Simulation summary

[r2SCAN+rVV10 with independent particles and HSE06's gap, at long wavelengths] CsRbS (Pnma), gap: HSE06, wavelength: 589, thickness: 500: long-wavelength refractive index (IPA) = 1.91, independent-particle birefringence Δn in the long-wavelength limit = 0.022